Simulation summary

* aqueous cleavage of the Si-Si bond of SiH(OSiH3)(SiH3)-SiH3 (a cluster model of silicon's native oxide) by F⁻, explicit solvation by 3 further H2O, 1 mol dm⁻³ etchant, by an associative mechanism: PBE0-D3(BJ)/SMD//B3LYP-D4 (remark: this method missed its lab check; the change with temperature is unreliable; B3LYP-D4 and ωB97M-V disagree, so the saddle may be misplaced) log10 of the reaction rate per bond in 1/s from the Eyring equation at 80 °C with 1 M etchant 0.1